{"compound": "La-Ag-Al compound La2Ag3Al", "space_group": "Fmmm, #69", "system": "[001]–[010] shear strain: +4.5%", "method": "DFT (PBEsol)", "calculated E_g [eV]": 0.00}
{"compound": "Ga3Al3Sb2PAs3", "space_group": "Cm", "system": "+3% uniaxial strain along [100], other dimensions held", "method": "HSE06 hybrid DFT", "calculated E_g [eV]": 1.52}
{"compound": "Ca4N2BrI", "space_group": "R-3m, #166", "method": "HSE06 hybrid DFT", "calculated E_g [eV]": 3.43}
{"compound": "Ca2MoSeO8", "space_group": "I-4, #82", "method": "HSE06 hybrid DFT", "calculated E_g [eV]": 5.54}
{"compound": "La2Si2O7 (lanthanum disilicate)", "space_group": "Fd-3m, #227", "method": "HSE06 hybrid DFT", "calculated E_g [eV]": 5.78}
{"compound": "MgCu3S2Se2", "space_group": "R3m, #160", "method": "HSE06 hybrid DFT", "calculated E_g [eV]": 0.00}
{"compound": "Ga3Se2S", "space_group": "P3m1, #156", "system": "biaxial ε_∥ = +0.75%, (0001) plane", "method": "DD-RSH-CAM", "remark": "doubtful: the cell may not be fully relaxed", "calculated E_g [eV]": 1.92}
{"compound": "SnF4 (tin(IV) fluoride)", "space_group": "C2/c, #15", "system": "under 4 GPa pressure", "method": "mTASK", "calculated E_g [eV]": 5.68}